First-principles data

## OH-terminated SiO2(101) (α-cristobalite, single silanols, 4.9 OH nm⁻²), etch step (*O)3SiF + HF(g) → (*O)2SiF2 + *OH (HF breaking the Si-O back bond; biaxially strained by -2%), simulation cell of 1.57 nm²
transition-state theory on HSE06-D3(BJ)//r²SCAN+rVV10 with a ωB97M-V cluster correction results
remark: r2SCAN+rVV10 missed its lab check on barriers; a lower path may exist
log₁₀ of the barrier-crossing rate (s⁻¹ per free site) from the gas phase at 25 °C and 1 Torr: -16.0
log₁₀ of the barrier-crossing rate (s⁻¹ per free site) from the gas phase at 250 °C and 1 Torr: -8.1
log₁₀ of the barrier-crossing rate (s⁻¹ per free site) from the gas phase at 600 °C and 1 Torr: -3.8
log10 of the forward rate constant (s⁻¹) at 25 °C, starting from the adsorbed reactant: -15.9
log10 of the forward rate constant (s⁻¹) at 250 °C, starting from the adsorbed reactant: -3.8
log10 of the forward rate constant (s⁻¹) at 600 °C, starting from the adsorbed reactant: 2.6